Simulation summary

Within r2SCAN+rVV10, the reaction O-H* + O-Zr(NEtMe)3* → (O)2Zr(NEtMe)2* + HNEtMe (later ligand exchange; following O-H* + Zr(NEtMe)4 → O-Zr(NEtMe)3* + HNEtMe; the grafted Zr is bonded to one O and one OH of the surface) on amorphous Ta2O5 with 4.7 OH/nm² (1.27 nm² surface cell) (remark: may be largely strain; one patch of a glass that a learned potential made) is found to have a Zr-O bond length of the newly formed bond in the product of 2.16 Å. Within r2SCAN+rVV10, the reaction ZrCl4 → ZrCl3* + Cl* (dissociative adsorption) on clean, OH-free siloxane surface of α-quartz SiO2(0001) (1.44 nm² supercell) (remark: another bond may react more easily; may be largely strain) is found to have a length of the newly formed Zr–O bond in the product of 2.01 Å and a length of the newly formed Cl–Si bond in the product of 2.07 Å.